Task: estimate the harmonic transition-state theory on optB88-vdW//rev-vdW-DF2 result for the reaction Ru(CO)2* → Ru(CO)* + CO* on Ru(0001) (remark: the same calculation in rev-vdW-DF2 missed its lab check on barriers; a ligand is bound by another atom than usual).
Answer: log10 of the forward rate constant in s⁻¹ (200 °C) 9.9, log10 of the forward rate constant in s⁻¹ (300 °C) 10.6 and log10 of the forward rate constant in s⁻¹ (400 °C) 11.1

Task: estimate the harmonic transition-state theory on optB88-vdW//rev-vdW-DF2 result for the reaction cyclo[CCCH2CH2CHCHCH2CH2]* → cyclo[CCCH2CH2CCHCH2CH2]* + H* on Ir(100) (remark: the same calculation in rev-vdW-DF2 missed its lab check on barriers).
Answer: log10 of the forward rate constant in s⁻¹ (200 °C) 11.2, log10 of the forward rate constant in s⁻¹ (300 °C) 11.6, log10 of the forward rate constant in s⁻¹ (400 °C) 11.8 and log10 of the backward rate constant in s⁻¹ (300 °C, per site at unit coverages) 7.0

Q: What does harmonic transition-state theory on rev-vdW-DF2 give for the reaction CH3OH* → CH3O* + H* on Mo(110) precovered with 12.5 CO per nm² (1.12 nm² cell) (remark: this method missed its lab check on clean surfaces' barriers)?
A: The log10 of the forward rate constant in s⁻¹ (200 °C) is 8.4, the log10 of the forward rate constant in s⁻¹ (300 °C) is 9.1, the log10 of the forward rate constant in s⁻¹ (400 °C) is 9.6 and the log10 of the backward rate constant in s⁻¹ (300 °C, per site at unit coverages) is 0.5.

Task: estimate the harmonic transition-state theory on RPBE//rev-vdW-DF2 result for CH2C(O)O* dissociation to CHC(O)O* + H* at the (100) surface of rhodium.
Answer: log10 of the forward rate constant in s⁻¹ (200 °C) 8.1, log10 of the forward rate constant in s⁻¹ (300 °C) 9.1, log10 of the forward rate constant in s⁻¹ (400 °C) 9.8 and log10 of the backward rate constant in s⁻¹ (300 °C, per site at unit coverages) 7.8

Task: estimate the harmonic transition-state theory on optB88-vdW//rev-vdW-DF2 result for C2H6* → 2 CH3* on Si-terminated Mo5Si3(110) (remark: the same calculation in rev-vdW-DF2 missed its lab check on barriers).
Answer: log10 of the forward rate constant in s⁻¹ (200 °C) -13.8, log10 of the forward rate constant in s⁻¹ (300 °C) -9.2, log10 of the forward rate constant in s⁻¹ (400 °C) -5.9, log10 of the backward rate constant in s⁻¹ (300 °C, per site at unit coverages) -9.0 and log10 of the reaction probability per collision from the gas (300 °C) -20.4